compound & space group & theory & result \\
\hline
Zr6GeTe2 & P-62m & r²SCAN & occupation n_4d per Zr atom 3.3; mean energy of the filled zirconium 4d states measured from the Fermi level -2.08 eV; occupation n_4s per Ge atom 1.3; mean energy of the filled germanium 4s states measured from the Fermi level -9.42 eV; occupation n_4p per Ge atom 3.0; mean energy of the filled germanium 4p states measured from the Fermi level -3.31 eV \\
Pd4Ti2HfAs4 & Pm & r²SCAN & occupation n_4s per As atom 1.6; mean energy of the filled arsenic 4s states measured from the Fermi level -12.08 eV; occupation n_4p per As atom 3.8; mean energy of the filled arsenic 4p states measured from the Fermi level -4.19 eV \\
Sn3Ag3Se8 & R-3m & r2SCAN+rVV10 & occupation n_4d per Ag atom 9.7; mean energy of the filled silver 4d states measured from the Fermi level -4.00 eV; occupation n_5s per Sn atom 1.3; mean energy of the filled tin 5s states measured from the Fermi level -8.16 eV; occupation n_5p per Sn atom 2.0; occupation n_4p per Se atom 4.6 \\
InPt6Nb & P4/mmm & r²SCAN & occupation n_5p per In atom 2.1; mean energy of the filled indium 5p states measured from the Fermi level -4.98 eV \\
K2Cd3Br8 & C2/m & r2SCAN+rVV10 & occupation n_3p per K atom 6.0; occupied K 3p band centre relative to the VBM -11.82 eV; occupation n_4d per Cd atom 10; occupied Cd 4d band centre relative to the VBM -6.89 eV; occupation n_4p per Br atom 5.7; occupied Br 4p band centre relative to the VBM -1.15 eV \\
RuScSbO6 & P42nm & r²SCAN & occupation n_5p per Sb atom 1.0; occupied Sb 5p band centre relative to the VBM -5.93 eV; occupation n_2p per O atom 5.0; occupied O 2p band centre relative to the VBM -3.75 eV \\
KC4O2F2 & P2/c & r²SCAN & occupation n_3p per K atom 6.0; occupied K 3p band centre relative to the VBM -11.51 eV; occupation n_2p per C atom 2.3; occupied C 2p band centre relative to the VBM -5.74 eV; occupation n_2p per O atom 4.8; occupied O 2p band centre relative to the VBM -2.76 eV \\
Al4ZnCu & I41/amd & r²SCAN & occupation n_3d per Cu atom 9.7; mean energy of the filled copper 3d states measured from the Fermi level -4.54 eV; occupation n_3d per Zn atom 9.9; mean energy of the filled zinc 3d states measured from the Fermi level -8.32 eV; occupation n_3p per Al atom 2.4; mean energy of the filled aluminum 3p states measured from the Fermi level -3.78 eV \\
Ga2YBa3O8 & C2/m & r²SCAN & occupation n_5p per Ba atom 5.9; occupied Ba 5p band centre relative to the VBM -10.57 eV; occupation n_4d per Y atom 1.3; occupied Y 4d band centre relative to the VBM -2.02 eV; occupation n_4s per Ga atom 0.5; occupied Ga 4s band centre relative to the VBM -4.92 eV \\
MgYLa2 & P4mm & r²SCAN & occupation n_5d per La atom 2.4; mean energy of the filled lanthanum 5d states measured from the Fermi level -0.94 eV; occupation n_4f per La atom 0.1; mean energy of the filled lanthanum 4f states measured from the Fermi level -0.61 eV; occupation n_4d per Y atom 2.1; mean energy of the filled yttrium 4d states measured from the Fermi level -0.96 eV \\
C14H16CuN8O10 & P-1 & r2SCAN+rVV10 & occupation n_3d per Cu atom 9.3; occupied Cu 3d band centre relative to the VBM -2.08 eV; occupation n_2p per C atom 2.4; occupied C 2p band centre relative to the VBM -5.89 eV; occupation n_2p per O atom 4.7; occupied O 2p band centre relative to the VBM -4.47 eV \\
Zn7Co & Fm-3m & r²SCAN & occupation n_3d per Co atom 8.1; mean energy of the filled cobalt 3d states measured from the Fermi level -1.84 eV; occupation n_3d per Zn atom 10; mean energy of the filled zinc 3d states measured from the Fermi level -8.04 eV \\
GaZn2Ir & P63/mmc & r²SCAN & occupation n_5d per Ir atom 8.4; mean energy of the filled iridium 5d states measured from the Fermi level -2.90 eV; occupation n_3d per Zn atom 10; mean energy of the filled zinc 3d states measured from the Fermi level -7.32 eV; occupation n_4s per Ga atom 1.4; mean energy of the filled gallium 4s states measured from the Fermi level -7.11 eV \\
RuNiBa2O6 & P63/mmc & r2SCAN+U & occupation n_5p per Ba atom 5.9; mean energy of the filled barium 5p states measured from the Fermi level -10.75 eV; occupation n_3d per Ni atom 8.1; mean energy of the filled nickel 3d states measured from the Fermi level -3.62 eV; occupation n_4d per Ru atom 5.6; mean energy of the filled ruthenium 4d states measured from the Fermi level -4.33 eV \\
C6H9ClN2O6P2 & P-1 & r2SCAN+rVV10 & occupation n_2p per O atom 5.0; occupied O 2p band centre relative to the VBM -4.00 eV; occupation n_2p per N atom 3.4; occupied N 2p band centre relative to the VBM -6.42 eV; occupation n_3p per Cl atom 4.9; occupied Cl 3p band centre relative to the VBM -4.04 eV \\
BiZn2Au2 & I4/mmm & r²SCAN & occupation n_5d per Au atom 9.7; mean energy of the filled gold 5d states measured from the Fermi level -4.97 eV; occupation n_3d per Zn atom 10; mean energy of the filled zinc 3d states measured from the Fermi level -7.60 eV; occupation n_6s per Bi atom 2.0; mean energy of the filled bismuth 6s states measured from the Fermi level -11.04 eV \\
Zn4LaBa3 & P4/mmm & r²SCAN & occupation n_3d per Zn atom 10; mean energy of the filled zinc 3d states measured from the Fermi level -7.20 eV \\
PaMnLiO5 & C2/c & r2SCAN+U & occupation n_2p per O atom 4.8; occupied O 2p band centre relative to the VBM -2.53 eV \\
PdSi2P3 & Imm2 & r²SCAN & occupation n_4d per Pd atom 9.2; mean energy of the filled palladium 4d states measured from the Fermi level -3.43 eV; occupation n_3p per Si atom 2.4; occupation n_3p per P atom 3.7; mean energy of the filled phosphorus 3p states measured from the Fermi level -4.50 eV \\
CrNi2Pt3 & Cmmm & r²SCAN & occupation n_3d per Cr atom 4.9; mean energy of the filled chromium 3d states measured from the Fermi level -2.24 eV; occupation n_3d per Ni atom 8.7; mean energy of the filled nickel 3d states measured from the Fermi level -1.97 eV; occupation n_5d per Pt atom 9.0; mean energy of the filled platinum 5d states measured from the Fermi level -3.86 eV \\
Rh2ZrSi2 & I4/mmm & r²SCAN & occupation n_4d per Zr atom 3.0; mean energy of the filled zirconium 4d states measured from the Fermi level -2.60 eV; occupation n_4d per Rh atom 8.4; mean energy of the filled rhodium 4d states measured from the Fermi level -3.59 eV; occupation n_3p per Si atom 2.8; mean energy of the filled silicon 3p states measured from the Fermi level -4.40 eV \\
PtCaSi & P213 & r²SCAN & occupation n_5d per Pt atom 9.1; mean energy of the filled platinum 5d states measured from the Fermi level -4.08 eV; occupation n_3p per Si atom 3.3; mean energy of the filled silicon 3p states measured from the Fermi level -3.29 eV \\
La6In5Ga & Cmmm & r²SCAN & occupation n_5d per La atom 2.2; mean energy of the filled lanthanum 5d states measured from the Fermi level -1.77 eV; occupation n_4f per La atom 0.1; mean energy of the filled lanthanum 4f states measured from the Fermi level -0.99 eV; occupation n_5s per In atom 1.2; mean energy of the filled indium 5s states measured from the Fermi level -5.36 eV \\
LaNi3Rh2 & Cmmm & r²SCAN & occupation n_5d per La atom 2.3; mean energy of the filled lanthanum 5d states measured from the Fermi level -2.70 eV; occupation n_4f per La atom 0.2; mean energy of the filled lanthanum 4f states measured from the Fermi level -1.74 eV; occupation n_3d per Ni atom 8.8; mean energy of the filled nickel 3d states measured from the Fermi level -1.76 eV \\